Calculated properties

Within GGA-PBEsol, Cu diffusing along the (11-23)[1-100] STGB of hcp Ru (remark: the same calculation in r2SCAN missed its lab check) is found to have a segregation energy from its most stable site in bulk Ru (negative if bound) of -0.67 eV.